DFT results

Compound; Space group; Theory; Theoretical minimum direct energy gap [eV]; Theoretical fundamental gap including spin–orbit effects [eV]; Theoretical smallest direct gap including spin–orbit coupling (SOC) [eV]
sodium strontium tantalum oxide (Na3Sr2TaO6); C2/m; DFT-HSE06; 5.33; 5.31; 5.33